Task: estimate the rev-vdW-DF2 result for the surface step Al(CH3)2Cl* + CuI* → Al(CH3)2ClI* + Cu* on the Al/Cu-terminated (101) surface of θ-CuAl2 (remark: this method puts whole depositions too far uphill).
Answer: reaction energy (each species adsorbed separately) 0.38 eV

Task: estimate the DFT-r2SCAN result for a Zn atom (bonded to 4 O; 3.38 Å from the defect) at interstitial H (charge +1; as a hydroxyl; nearest metals Ga at 2.3 Å, Ga at 2.4 Å, Zn at 2.5 Å, Zn at 2.9 Å and Ga at 3.1 Å) in amorphous In-Ga-Zn oxide (In:Ga:Zn = 1:3:2) (remark: such values missed their lab check; a learned potential made the glass; includes a lasting rearrangement of the glass).
Answer: quadrupole coupling C_Q of ⁶⁷Zn -18.1 MHz and field-gradient asymmetry η 0.76